Calculated properties

Task: estimate the rev-vdW-DF2 result for Mn diffusion along the coincidence interface of Cu(111) with two sheets of graphene (12:13 interface supercell, layers twisted by 16.1°, graphene lattice strained -1.5% and -1.5%) (remark: the same calculation in r2SCAN missed its lab check; an idealized interface).
Answer: migration energy of the Mn–vacancy pair on Cu sites along [-101] 0.69 eV, migration energy of the Mn–vacancy pair on Cu sites along [1-21] 0.69 eV, Em of the Mn interstitial/interstitialcy along [-101] 0.25 eV and Em of the Mn interstitial/interstitialcy along [1-21] 0.25 eV